substrate-free Hf₀.₅Zr₀.₅O₂ film with a thickness of 6 cation layers, cut parallel to the (100) plane of the polar Pca21 crystal, polar axis c, Hf and Zr in alternate planes, 1×2 cell, bare, doped with 2 Lu for Hf and 1 O vacancy per 51 Å² cell, dopants in the middle layers by r2SCAN+rVV10 (remark: not checked against measurements; the k-mesh can miss a band edge; 4f levels left out) → E_vac − E_VBM at the face with the higher vacuum level before doping 7.46 eV, ionisation energy at the face with the lower vacuum level before doping 7.65 eV, electron affinity on the side that had the higher vacuum level in the undoped film 3.40 eV, EA at the face with the lower vacuum level prior to doping 3.59 eV, calculated Eg (counting any surface states) 4.06 eV
inward diffusion of Cl at the Al-terminated γ-TiAl(110) surface, indices of the four-atom cell, 1.5 Cl atoms/nm², from its most stable site on the surface to that up to 2.15 Å deep by BEEF-vdW + harmonic transition-state theory on rescaled rev-vdW-DF2 geometries and vibrations (remark: not checked against measurements; the saddle leads to a state with a displaced host atom) → rate constant at 200 °C expressed as log₁₀(k/s⁻¹) -34.6, rate constant at 300 °C expressed as log₁₀(k/s⁻¹) -26.5, rate constant at 400 °C expressed as log₁₀(k/s⁻¹) -20.8
ZnTe (F-43m) with Al on 6.25% of the Zn sites (1.1×10²¹ cm⁻³), periodic array of neutral dopants, at the undoped r2SCAN+rVV10 lattice, no spin-orbit coupling by DFT (r2SCAN) (remark: not checked against measurements) → band velocity at EF normalised to the undoped value after correction for band folding by the dopant array 0.99, unfolded spectral weight at the Fermi wave vector kF 90 %, projection of the band onto Al atoms at the Fermi surface 9.1 %, pre-doping band weight on the replaced atom at EF 3.5 %
amorphous InGaZnO_x (In/Ga/Zn molar ratio 1/4/1), O atom (neighbours Ga at 1.80 Å (which has 4 O), Ga at 2.03 Å (3 O), In at 2.11 Å (5 O); 3.17 Å from the defect) at an O vacancy (charge 0; the missing O was bonded to 1 In and 3 Ga; nearest metals Ga at 1.5 Å, Ga at 2.0 Å, Ga at 2.4 Å, In at 2.5 Å and Ga at 3.2 Å) by LAK with a full core hole on r2SCAN geometries (remark: such values missed their lab check; a learned potential made the glass) → E_onset(with defect) − E_onset(without defect) for the same atom's O K-edge absorption -0.96 eV, O K-edge XAS centroid shift vs. the same atom in the defect-free structure 0.00 eV
F-43m InAs host with calcium incorporated at 3.12% of the indium lattice positions (5.6×10²⁰ cm⁻³), periodic array of neutral dopants, at the undoped r2SCAN+rVV10 lattice, no spin-orbit coupling by DFT (r2SCAN) (remark: not checked against measurements) → ΔEV on doping (host-core aligned) 0.016 eV, unfolded spectral weight of the valence band maximum 97 %, Ca contribution to the valence band maximum 1.7 %, doping-induced conduction band edge shift (aligned at the host cores) 0.122 eV, Bloch character retained by the conduction band edge 92 %, fraction of the conduction band edge state on calcium 0.2 %
LiF(100) surface, ligand transfer F* + Al(CH3)2(OCH3) → OCH3* + AlF(CH3)2, which hands OCH3 to a top Li atom (originally bonded to 5 F), 1.18 nm² cell by RPBE//r2SCAN+rVV10 (remark: not checked against measurements) → adsorption energy E_ads prior to reaction, with negative values for exothermic adsorption -0.41 eV, reaction energy at infinite separation of both reactants and products 0.62 eV, reaction energy from the separated reactants to the adsorbed products, before desorption 0.23 eV, desorption energy (E_des) of the gas-phase product 0.39 eV
Si0.5Ge0.5(100)-(2×1), with one F on each dimer atom, etch step F2(g) → F (on a further Si and a further Ge) + F (on a further Si), with the surface's Si-Ge parted (the first reaction of F2 near the Si-Ge dimer bond of (*GeF)(*Si)2SiF), near the site: one Ge that starts bonded to F at 1.75, Si at 2.40, Si at 2.47 and Ge at 2.44 Å, 1.22 nm² cell by r2SCAN+rVV10 (remark: one random arrangement of the alloy) → ZPE(TS) − ZPE(adsorbed reactant) -0.03 eV, change in zero-point energy from the separated reactants to the transition state 0.01 eV, zero-point energy correction to the adsorption energy prior to reaction 0.03 eV, zero-point term in the energy of reaction, referenced to the separated reactants 0.05 eV
BH₃* → BH₂* + H* on Mo(321) precovered with 16.2 B/nm², 1.11 nm² cell by harmonic transition-state theory on r2SCAN+rVV10//rev-vdW-DF2 (remark: the same calculation in rev-vdW-DF2 missed its lab check on clean surfaces' barriers; the barrier may be too high, as the path starts above the reactants' lowest state; the surface itself rearranges; the layer rearranges into a higher form than its reference, and a lower one may exist; the search may have missed a lower arrangement of the layer) → log10 kf(200 °C) in s⁻¹ 6.7, log10 kf(300 °C) in s⁻¹ 7.9, log10 kf(400 °C) in s⁻¹ 8.7, lg(k_rev/s⁻¹) at 300 °C, site-normalised, unit coverages 5.5, log10 of the reactive sticking probability at 300 °C 0.0
hydroxylated (001)-oriented monoclinic ZrO₂ with 7.5 bridging OH nm⁻², plus 1.9 adsorbed HCl nm⁻², 1.07 nm² cell by r2SCAN+rVV10 (remark: from a provisional projection) → mean Cl-Zr ICOHP for added Cl bonded to 1 Zr -3.27 eV, mean chlorine–zirconium bond order (ICOBI) for added chlorine bound to 1 Zr 0.54
7.6×10²⁰ cm⁻³ Pb-doped SiC (polytype 3C, F-43m, Si-site dopant fraction 1.56%), periodic array of neutral dopants, at the undoped r2SCAN lattice, no spin-orbit coupling by LAK on r2SCAN geometries (remark: not checked against measurements) → conduction-band velocity normalised to the undoped value, after correction for supercell folding, at the energy to which one electron per dopant would fill the band 0.99, unfolded conduction-band spectral weight at the Fermi level expected for one electron per dopant 98 %, projection of the conduction band onto Pb atoms at the Fermi energy for one electron per dopant atom 1.3 %, contribution of the replaced host atom to the conduction band before doping, at the Fermi level for one electron per dopant 1.2 %
bilayer WSSe at the midpoint between AbA/BcB and AbA/CaC stacking (bottom layer S-W-Se, top layer Se-W-S, read upward), at -2% biaxial strain, sites lettered from the bottom, anions in capitals by optB86b-vdW (remark: not checked against measurements; sensitive to the choice of valence shells) → energy relative to AbA BcB stacking 12.65 meV per unit cell, interlayer separation measured between the facing planes of atoms 3.383 angstrom
interstitial nitrogen just below the aluminum-terminated (110) surface of Al₃Ti, the most weakly bound atom of an adsorbed layer of 10.0 N atoms/nm² (7 per cell), with the others left on the surface, most stable site up to 2.15 Å deep by rev-vdW-DF2 (remark: this method missed its lab check on pure metals; the layer reconstructs the surface, and other reconstructions may be lower; a whole plane shifted sideways, so it may depend on the slab's size; metastable, as a structure with a displaced host atom lies lower; reference state: metastable, as a structure with a displaced host atom lies over 1 eV lower) → energy relative to adsorbed N -0.90 eV
amorphous In2O3, O atom (bonded to 3 In; 3.14 Å from the defect) at an O vacancy (charge 0; the missing O was bonded to 4 In; nearest metals In at 1.9 Å, In at 2.1 Å, In at 2.3 Å, In at 2.8 Å and In at 3.9 Å) by LAK on r2SCAN geometries (remark: such values missed their lab check; a learned potential made the glass; the structure isn't a minimum in HSE06; it may ionize in a larger cell) → oxygen-17 quadrupolar coupling C_Q 5.19 MHz
amorphous SiOCN with 11% H (modelled as Si40O40N18C10H14), reaction Si-C + HCl → Si-Cl + H-C of one molecule with one Si-C bond, mean over 3 typical bonds by rev-vdW-DF2 on r2SCAN+rVV10 geometries (remark: barely checked against measurements; the glass is a bond-switching model; probably about 0.2 eV too low, to judge by coupled cluster on molecules; many such bonds gave no path; at some sites a higher saddle may lie on the way) → relative TS energy ΔETS (w.r.t. the gas-phase reactant and guest-free glass) 1.77 eV, ΔE‡ relative to the molecule's lowest minimum beside the bond 2.17 eV
TiC (Fm-3m), K on Ti's site, rich limits set by the pure elements or spontaneous vacancies, ignoring other compounds by RPBE on r2SCAN geometries (remark: not checked against measurements) → defect formation energy of dissolved K, Ti-rich chemical potentials, bulk K reference 10.28 eV, defect formation energy of dissolved K, C-rich chemical potentials, bulk K reference 9.78 eV
Si(111) slab with I surface coverage of 10.4 atoms per square nanometre, built from the bare (2×2) surface with adatoms and rest atoms, removal of one surface atom as SiI4(g), 1.53 nm² cell by rev-vdW-DF2//r2SCAN+rVV10 (remark: not checked against measurements; a rebuilt layer, which a real surface needn't reach; an upper bound) → ΔE_rem (minimum over sites found, any ligands supplied by the surface) 0.94 eV
Ru(C6H6)(chd) adsorbed on Ru(10-15) precovered with 5.9 CO per nm², 1.69 nm² cell, chd: 1,3-cyclohexadiene by rev-vdW-DF2 (remark: an adsorbate's ring lies on the surface, and has nearly left its metal) → net Bader charge of the adsorbate -0.16 e, work function change upon adsorption, ΔΦ -1.23 eV, highest adsorbate normal-mode frequency (harmonic approximation) 3091 cm^-1
Ta₅N₆ (P6₃/mcm), interstitial Ga (Gaᵢ) diffusion by optB86b-vdW on r2SCAN geometries (remark: not checked against measurements; may be a little too low, as the path may rely on the cell's periodic images) → migration barrier within the (001) plane 3.84 eV, upper bound on the barrier to 3D long-range migration, Em 5.99 eV, transition-state solution energy of Ga, highest saddle, vs. elemental bulk Ga 6.84 eV
HfZrO₄ (hafnium zirconate) (Pc), Al–Ta complex (AlZr–TaHf), polar orthorhombic phase, Hf and Zr in alternate (001) planes, charge -1, spin 1/2, about C1 symmetry, nucleus: Al with 5 O at 1.82 to 2.06 Å, part of the defect, 3.86 Å from the atom with the most spin by PBEsol on HSE06 geometries → ²⁷Al nuclear quadrupole coupling constant (NQCC) 6.69 MHz, Voronoi atomic spin population ρ 0.000 electrons
bare Ir(111) surface, ordered monolayer of the carboxylic acid C7HF5O2 (R-COOH → RCOO* + ½ H2, R = pentafluorophenyl), 3.14 molecules per nm², 2 per cell by optB88-vdW on rev-vdW-DF2 geometries (remark: not checked against measurements; a thicker slab probably binds a little more strongly) → reaction energy per molecule relative to the uncoated surface and gas-phase molecules (negative = favorable) -1.39 eV
hydroxylated monoclinic HfO2(001), with 7.6 bridging OH per nm², N atom (in C12H29N3Ta; bonded to 2 C and Ta, and to Hf of the surface) of the adsorbed product of the step O-H* + Ta(NtBu)(NEt2)3 → O-Ta(NtBu)(NEt2)2* + HNEt2, coverage 0.95 per nm² by HSE06 ΔSCF on r2SCAN+rVV10 geometries (remark: its lab check passed, but had no case like this; the product may have lower forms) → binding energy Eb of the nitrogen 1s level with respect to the vacuum level of the surface without adsorbates (calibrated to one measured line) 402.82 eV
Li at an Zr site in a-Cu₅₀Zr₅₀, mean over sites by DFT (r2SCAN) (remark: a learned potential made the glass) → Bader effective charge of Li, positive for electron loss 0.84 e, atomic volume of Li from Bader analysis 3.5 Å^3, magnetic moment of Li 0 μB, minimum interatomic distance to Li 2.60 angstrom
AlH(CH₃)₂(ads) → AlH(CH₃)(ads) + CH₃(ads) on Al-terminated CuAl₂(001) (θ phase) precovered with 2.2×10¹⁴ dmap per cm², 1.83 nm² cell, dmap: 1-dimethylamino-2-propoxide by RPBE//rev-vdW-DF2 (remark: the surface itself rearranges; the layer rearranges into a higher form than its reference, and a lower one may exist) → reverse barrier referenced to the products adsorbed separately 1.42 eV, transition-state energy referenced to the vapour-phase reactant 0.94 eV
Ga-Zn-O in the amorphous phase (Ga:Zn at. ratio 1:1), Ga atom (bonded to 4 O; 3.85 Å from the defect) at interstitial H (charge -1; as H on metal; nearest metals Zn at 1.7 Å, Ga at 1.8 Å, Zn at 2.6 Å, Ga at 2.7 Å and Zn at 2.7 Å) by DFT (r2SCAN) (remark: such values missed their lab check; a learned potential made the glass; usually not the lowest form at this charge) → ⁷¹Ga NMR quadrupolar coupling parameter C_Q 12.9 MHz, quadrupolar asymmetry 0.79
the reaction AlH3(N(CH3)3)* → AlH2(N(CH3)3)* + H* on Al/Sc-terminated Al3Sc(111) precovered with 2.5 (MeCp) per nm², 2.03 nm² cell by RPBE//rev-vdW-DF2 (remark: the surface itself rearranges; the layer rearranges into a higher form than its reference, and a lower one may exist; it may split as it lands; may include a further rebuilding of the surface; the reactant is unbound in this method, so this means little) → intrinsic activation energy of the surface step, from the adsorbed reactant 0.47 eV
gaseous Te(SH), name: (sulfanyl)tellurium by binary-encounter-Bethe (BEB) theory on G0W0 levels//ωB97X-D3(BJ) (remark: not checked against measurements) → total ionization cross section at an incident electron energy of 10 eV 0.615 Å², total ionization cross section at an incident electron energy of 12 eV 1.66 Å², total ionization cross section at an incident electron energy of 15 eV 3.51 Å², total ionization cross section at an incident electron energy of 20 eV 5.98 Å², total ionization cross section at an incident electron energy of 30 eV 8.78 Å², total ionization cross section at an incident electron energy of 50 eV 10.2 Å²
C on Al's site near the interface of amorphous Al2O3 on amorphous InGaZnO4, 0.1 Å into the amorphous Al2O3 from interface 2, at a site bonded to 4 O by hybrid DFT (HSE06) (remark: one site in one model; shallow levels aren't counted; includes a wider rearrangement of the stack) → stable charge state q for any EF in the a-InGaZnO₄ gap 1 e
reaction HfCpNCl2* → HfCpCl2* + N* on Hf/N-terminated HfN(100) by RPBE//rev-vdW-DF2 (remark: this method puts whole depositions too far uphill) → energy of reaction with all species adsorbed separately 1.78 eV
In-Zn-O in the amorphous phase (In:Zn at. ratio 1:5), In atom (with a share of the trapped electrons; neighbours O at 2.17, 2.17, 2.22 and 2.32 Å; nearest metal Zn at 2.74 Å; 2.77 Å from the defect) at interstitial H (charge -1; as a hydroxyl; nearest metals Zn at 2.4 Å, Zn at 2.5 Å, Zn at 2.7 Å, Zn at 2.8 Å and In at 2.8 Å) by DFT (r2SCAN) (remark: a learned potential made the glass; it may ionize in a larger cell; metals trap two of the electrons, and in HSE06 such forms are almost never as stable as charge +1; includes a lasting rearrangement of the glass) → gain ΔNs in sphere-integrated s-state occupation, referenced to the same atom in the defect-free system 0.13
Mg/Zr co-substituted wurtzite AlN with cation-site fractions of 16.7% Mg and 16.7% Zr, (0001) film at -1% biaxial strain, one quasi-random Al32Mg8Zr8N48 cell, lowest unconstrained path found for polarization reversal in 48 formula units by r2SCAN+rVV10 → cell volume per cation at the saddle point 22.94 Å^3, saddle-point c/a ratio 1.600, calculated Eg (at the transition state) 2.27 eV
Ni₃Sn₄ (C2/m), Ni3Sn4-type structure, axes b < c < a, β = 105°, in shear on (010) along [001], other stresses relaxed by DFT (r2SCAN) (remark: this method missed its lab check) → theoretical strength in shear τth (first local maximum of the Cauchy stress) 8.28 GPa, ratio of ideal shear strength to shear modulus 0.138
short-circuited capacitor of tetragonal P42/nmc Hf₀.₅Zr₀.₅O₂(100) with Ta-terminated TaN(111) electrodes, 8 cation planes thick, ordered alloy, clamped to the polar phase's lattice, pseudocubic indices, fourfold axis in the plane along the polar phase's long axis, rock-salt TaN strained to fit the film, abrupt single-domain model, at the wider of its two interfaces by r2SCAN+rVV10 (remark: not checked against measurements; some inner layers became distorted; an electrode reconstructed) → number of contacts from film Hf to electrode Ta, normalized by interface area 12.6 per nm², length of the shortest contact between hafnium in the film and tantalum in the electrode 2.88 angstrom, ⟨d⟩ of Hf(film)–Ta(electrode) contacts 3.37 angstrom